[r2SCAN+rVV10] pseudomorphic Cu film on the bare W-terminated WC(0001) surface, 3 monolayers: work function (WF) = 4.56 eV, d_min between first-ML atoms and substrate W = 2.66 Å, Bader charge per atom in the first layer = -0.19 e, unsigned Hirshfeld spin moment per atom in the outermost layer = 0.00 μB, d-band center (εd) of the topmost layer relative to EF = -2.08 eV
[rev-vdW-DF2] adsorbed layer of Ti atoms on N/Ti-terminated TiN(100), slab area 1.07 × 10⁻¹⁴ cm² per cell: surface work function at 0.9 adsorbates/nm² = 3.04 eV, average net Bader charge on each adsorbate at 0.9 nm^-2 = 0.73 e, surface work function at 11.2 adsorbates/nm² = 4.08 eV, average net Bader charge on each adsorbate at 11.2 nm^-2 = 0.38 e, surface work function at 14.0 adsorbates/nm² = 4.04 eV, average net Bader charge on each adsorbate at 14.0 nm^-2 = 0.26 e